Calculated properties

When La5Ge3S (space group P63/mcm) is calculated with DFT (r2SCAN), the average net Bader charge per La atom is 1.41 e, the average net Bader charge per Ge atom is -1.88 e and the average net Bader charge per S atom is -1.39 e.